Calculations on NO₂Ta₂ [C2] with DFT-r2SCAN yield a magnetic moment per atom of 0.00 μB per atom.
With DFT-r2SCAN, we obtain for ClO2F [P212121] a shear modulus G of 3 GPa and an elastic modulus of 9 GPa.
Calculations on AsFTe [P2₁] with r2SCAN+rVV10 yield a volume per atom of 24.7 Å³ per atom.
Calculations on Sb₄Sc₂V₃ [P-1] with r2SCAN+rVV10 yield a largest site-resolved magnetic moment of 1.95 μ_B, a μ_0M of 0.00 T and an abs(P(E_F)) of 0.00 %.
With DFT-PBEsol, we obtain for the (100) surface of Zr4CrCo3As4 [Pm] a surface energy per unit area of 2.13 J/m^2.
Calculations on FeK₃Mo₂O₉ [Cmcm] with DFT-r2SCAN yield a mass density of 3.16 g/cm³, a signed distance to the hull of all other phases (positive above) of 81 meV/atom and a cohesive energy of 5.03 eV/atom.
Calculations on CuNiPtO4 [Imma] with r2SCAN+U yield a largest site-resolved magnetic moment of 1.57 μ_B, a μ_0M of 0.15 T, an abs(P(E_F)) of 100 % and an energy gain of the FM state over the most stable alternative spin configuration of 6 meV per magnetic atom.
Calculations on Au₂Rb₂Sn [Fdd2] with DFT-r2SCAN yield a volume per atom of 34.2 Å³ per atom.
Calculations on Bi₃Cu [Cmce] with r2SCAN+rVV10 yield a mass density of 10.42 g/cm³, a signed distance to the hull of all other phases (positive above) of 143 meV/atom, a cohesive energy of 2.80 eV/atom and a DOS at the Fermi level of 0.49 per eV per atom.
Calculations on ZnGa2S4 [P-3m1] with DFT-r2SCAN yield an incompressibility of 57 GPa.
With DFT-r2SCAN, we obtain for the (310) surface plane of BeCd₆Cr₁₆NiS₃₂ [Cm] (remark: may be polar) a surface energy per unit area of 0.93 J/m^2.
Calculations on CFe₂GaY [Cmcm] with DFT-r2SCAN yield an incompressibility of 127 GPa.